{"compound": "Ba₂HfSe₂S₂", "space_group": "No. 139", "method": "r²SCAN with spin–orbit coupling", "remark": "The undoped crystal's own electrons and holes change the coefficient by 10 μV/K or more up to 10¹⁹ per cm³ at 900 K, and the second set's often at heavier doping and lower temperature too. Those values hang on the gap, and on giving electrons and holes the same relaxation time. r2SCAN usually makes a gap too narrow. HSE06 gives these bands a gap of 1.27 eV", "undoped Seebeck coefficient with scattering by density of states (600 K) [μV/K]": -699, "undoped Seebeck coefficient with scattering by density of states (900 K) [μV/K]": -532}
{"compound": "Cs2UO2Br4", "space_group": "P21/c", "method": "r²SCAN with spin–orbit coupling", "remark": "The holes are so heavy that they may hop rather than move in bands, which the calculation assumes", "undoped Seebeck coefficient with scattering by density of states (900 K) [μV/K]": 1117}
{"compound": "LaAg₂BiO₂Se₂", "space_group": "No. 99", "method": "HSE06 with spin–orbit coupling", "undoped Seebeck coefficient with scattering by density of states (600 K) [μV/K]": -750, "undoped Seebeck coefficient with scattering by density of states (900 K) [μV/K]": -489}
{"compound": "Ba₂SnSbP", "space_group": "No. 11", "method": "HSE06 with spin–orbit coupling", "undoped Seebeck coefficient with scattering by density of states (300 K) [μV/K]": -403, "undoped Seebeck coefficient with scattering by density of states (600 K) [μV/K]": -231, "undoped Seebeck coefficient with scattering by density of states (900 K) [μV/K]": -173}
{"compound": "AuInSe₂", "space_group": "No. 121", "method": "r²SCAN with spin–orbit coupling", "undoped Seebeck coefficient with scattering by density of states (900 K) [μV/K]": -897}
{"compound": "In3AsS3", "space_group": "Cm", "method": "r²SCAN with spin–orbit coupling", "remark": "The undoped crystal's own electrons and holes change the coefficient by 10 μV/K or more up to 10¹⁹ per cm³ at 900 K, and the second set's often at heavier doping and lower temperature too. Those values hang on the gap, and on giving electrons and holes the same relaxation time. r2SCAN usually makes a gap too narrow. HSE06 gives these bands a gap of 1.25 eV", "undoped Seebeck coefficient with scattering by density of states (600 K) [μV/K]": -621, "undoped Seebeck coefficient with scattering by density of states (900 K) [μV/K]": -409}
{"compound": "Ag₂CdSiSe₂S₂", "space_group": "No. 5", "method": "r²SCAN with spin–orbit coupling", "remark": "The undoped crystal's own electrons and holes change the coefficient by 10 μV/K or more up to 10¹⁸ per cm³ at 900 K, and the second set's often at heavier doping and lower temperature too. Those values hang on the gap, and on giving electrons and holes the same relaxation time. r2SCAN usually makes a gap too narrow. HSE06 gives these bands a gap of 1.70 eV", "undoped Seebeck coefficient with scattering by density of states (600 K) [μV/K]": -894, "undoped Seebeck coefficient with scattering by density of states (900 K) [μV/K]": -588}
{"compound": "BaSr₃Ge₂", "space_group": "No. 26", "method": "HSE06 with spin–orbit coupling", "undoped Seebeck coefficient with scattering by density of states (300 K) [μV/K]": -693, "undoped Seebeck coefficient with scattering by density of states (600 K) [μV/K]": -407, "undoped Seebeck coefficient with scattering by density of states (900 K) [μV/K]": -295}
{"compound": "AgCu₂AsS₄", "space_group": "No. 121", "method": "HSE06 with spin–orbit coupling", "undoped Seebeck coefficient with scattering by density of states (600 K) [μV/K]": -788, "undoped Seebeck coefficient with scattering by density of states (900 K) [μV/K]": -469}
{"compound": "BaYAgSe₃", "space_group": "No. 63", "method": "r²SCAN with spin–orbit coupling", "undoped Seebeck coefficient with scattering by density of states (900 K) [μV/K]": -231}
{"compound": "Cu₂CdSnSe₂S₂", "space_group": "No. 5", "method": "r²SCAN with spin–orbit coupling", "remark": "The undoped crystal's own electrons and holes change the coefficient by 10 μV/K or more up to 10¹⁹ per cm³ at 300 K, up to 10²⁰ at 600 K and up to 10²⁰ at 900 K, and the second set's often at heavier doping and lower temperature too. Those values, of which some even have their sign reversed, hang on the gap, and on giving electrons and holes the same relaxation time. r2SCAN usually makes a gap too narrow. HSE06 gives these bands a gap of 0.83 eV", "undoped Seebeck coefficient with scattering by density of states (300 K) [μV/K]": -137, "undoped Seebeck coefficient with scattering by density of states (600 K) [μV/K]": -67, "undoped Seebeck coefficient with scattering by density of states (900 K) [μV/K]": -48}
{"compound": "BaSrTe₄", "space_group": "No. 125", "method": "HSE06 with spin–orbit coupling", "undoped Seebeck coefficient with scattering by density of states (600 K) [μV/K]": 691, "undoped Seebeck coefficient with scattering by density of states (900 K) [μV/K]": 482}
{"compound": "ReP₃", "space_group": "No. 62", "method": "r²SCAN with spin–orbit coupling", "remark": "The undoped crystal's own electrons and holes change the coefficient by 10 μV/K or more up to 10¹⁸ per cm³ at 300 K, up to 10²⁰ at 600 K and up to 10²⁰ at 900 K, and the second set's often at heavier doping and lower temperature too. Those values, of which some even have their sign reversed, hang on the gap, and on giving electrons and holes the same relaxation time. r2SCAN usually makes a gap too narrow. HSE06 gives these bands a gap of 0.39 eV", "undoped Seebeck coefficient with scattering by density of states (300 K) [μV/K]": 162, "undoped Seebeck coefficient with scattering by density of states (600 K) [μV/K]": 82, "undoped Seebeck coefficient with scattering by density of states (900 K) [μV/K]": 51}
{"compound": "TlBiTe₂", "space_group": "No. 166", "method": "r²SCAN with spin–orbit coupling", "remark": "The undoped crystal's own electrons and holes change the coefficient by 10 μV/K or more up to 10¹⁹ per cm³ at 300 K, up to 10¹⁹ at 600 K and up to 10²⁰ at 900 K, and the second set's often at heavier doping and lower temperature too. Those values, of which some even have their sign reversed, hang on the gap, and on giving electrons and holes the same relaxation time. r2SCAN usually makes a gap too narrow. HSE06 gives these bands a gap of 0.05 eV", "undoped Seebeck coefficient with scattering by density of states (300 K) [μV/K]": 4, "undoped Seebeck coefficient with scattering by density of states (600 K) [μV/K]": -14, "undoped Seebeck coefficient with scattering by density of states (900 K) [μV/K]": -22}
{"compound": "CdSnGeAsP", "space_group": "P1", "method": "HSE06 with spin–orbit coupling", "undoped Seebeck coefficient with scattering by density of states (300 K) [μV/K]": -73, "undoped Seebeck coefficient with scattering by density of states (600 K) [μV/K]": -37, "undoped Seebeck coefficient with scattering by density of states (900 K) [μV/K]": -19}
{"compound": "BaSrMgSb₂", "space_group": "No. 36", "method": "HSE06 with spin–orbit coupling", "undoped Seebeck coefficient with scattering by density of states (600 K) [μV/K]": -300, "undoped Seebeck coefficient with scattering by density of states (900 K) [μV/K]": -281}
{"compound": "PdTeI₂", "space_group": "No. 2", "method": "r²SCAN with spin–orbit coupling", "remark": "The undoped crystal's own electrons and holes change the coefficient by 10 μV/K or more up to 10¹⁸ per cm³ at 300 K, up to 10²⁰ at 600 K and up to 10²⁰ at 900 K, and the second set's often at heavier doping and lower temperature too. Those values, of which some even have their sign reversed, hang on the gap, and on giving electrons and holes the same relaxation time. r2SCAN usually makes a gap too narrow. HSE06 gives these bands a gap of 0.49 eV", "undoped Seebeck coefficient with scattering by density of states (300 K) [μV/K]": -214, "undoped Seebeck coefficient with scattering by density of states (600 K) [μV/K]": -136, "undoped Seebeck coefficient with scattering by density of states (900 K) [μV/K]": -106}
{"compound": "CoTaTe2", "space_group": "P3m1", "method": "HSE06 with spin–orbit coupling", "undoped Seebeck coefficient with scattering by density of states (600 K) [μV/K]": 524, "undoped Seebeck coefficient with scattering by density of states (900 K) [μV/K]": 379}
{"compound": "Tl₃SbS₄", "space_group": "No. 2", "method": "r²SCAN with spin–orbit coupling", "undoped Seebeck coefficient with scattering by density of states (900 K) [μV/K]": -738}
{"compound": "CrGa₄", "space_group": "No. 229", "method": "r²SCAN with spin–orbit coupling", "remark": "The undoped crystal's own electrons and holes change the coefficient by 10 μV/K or more up to 10²¹ per cm³ at 300 K, up to 10²¹ at 600 K and up to 10²¹ at 900 K, and the second set's often at heavier doping and lower temperature too. Those values hang on the overlap, and on giving electrons and holes the same relaxation time. HSE06 gives these bands no gap", "undoped Seebeck coefficient with scattering by density of states (300 K) [μV/K]": -31, "undoped Seebeck coefficient with scattering by density of states (600 K) [μV/K]": -54, "undoped Seebeck coefficient with scattering by density of states (900 K) [μV/K]": -59}
{"compound": "CaP₃", "space_group": "No. 2", "method": "HSE06 with spin–orbit coupling", "undoped Seebeck coefficient with scattering by density of states (300 K) [μV/K]": -496, "undoped Seebeck coefficient with scattering by density of states (600 K) [μV/K]": -286, "undoped Seebeck coefficient with scattering by density of states (900 K) [μV/K]": -213}
{"compound": "AsSe2", "space_group": "C2/m", "method": "r²SCAN with spin–orbit coupling", "remark": "The undoped crystal's own electrons and holes change the coefficient by 10 μV/K or more up to 10¹⁹ per cm³ at 900 K, and the second set's often at heavier doping and lower temperature too. Those values hang on the gap, and on giving electrons and holes the same relaxation time. r2SCAN usually makes a gap too narrow. HSE06 gives these bands a gap of 1.08 eV", "undoped Seebeck coefficient with scattering by density of states (600 K) [μV/K]": -559, "undoped Seebeck coefficient with scattering by density of states (900 K) [μV/K]": -359}
{"compound": "MoO₃", "space_group": "No. 129", "method": "r²SCAN with spin–orbit coupling", "remark": "The undoped crystal's own electrons and holes change the coefficient by 10 μV/K or more up to 10²⁰ per cm³ at 300 K, up to 10²⁰ at 600 K and up to 10²¹ at 900 K, and the second set's often at heavier doping and lower temperature too. Those values, of which some even have their sign reversed, hang on the gap, and on giving electrons and holes the same relaxation time. r2SCAN usually makes a gap too narrow. HSE06 gives these bands a gap of 0.82 eV", "undoped Seebeck coefficient with scattering by density of states (300 K) [μV/K]": -267, "undoped Seebeck coefficient with scattering by density of states (600 K) [μV/K]": -180, "undoped Seebeck coefficient with scattering by density of states (900 K) [μV/K]": -150}
{"compound": "Sr₃Al₂Ge₄", "space_group": "No. 12", "method": "HSE06 with spin–orbit coupling", "undoped Seebeck coefficient with scattering by density of states (300 K) [μV/K]": 13, "undoped Seebeck coefficient with scattering by density of states (600 K) [μV/K]": -11, "undoped Seebeck coefficient with scattering by density of states (900 K) [μV/K]": -22}